Computed values

At the r²SCAN+rVV10 level, Ni_4/F-TiN(111) (full F layer on the next N sites) (most stable of the structures adsorbed flat) (remark: an idealized termination; the flat form isn't level) shows a smallest Ni-Ni separation within the cluster of 2.25 Å, a closest contact with a surface F atom of 2.05 Å, a net Bader charge of the cluster of 0.50 e, a Σm_Hirshfeld over the cluster atoms (spin only) of 5.4 μ_B and an energy to detach the cluster from the support with its shape held frozen (positive if bound) of 1.08 eV.
According to r²SCAN+rVV10, a 3-atom Ni cluster on W(110), with half a layer of O in threefold hollows (2×1) (lowest heaped or upright form) (remark: the heaped form may be barely stable, or a saddle) has a smallest Ni-Ni separation within the cluster of 2.21 Å, a closest contact with a surface O atom of 2.01 Å, a net Bader charge of the cluster of 0.33 e, a Σm_Hirshfeld over the cluster atoms (spin only) of 2.7 μ_B and an energy to detach the cluster from the support with its shape held frozen (positive if bound) of 5.06 eV.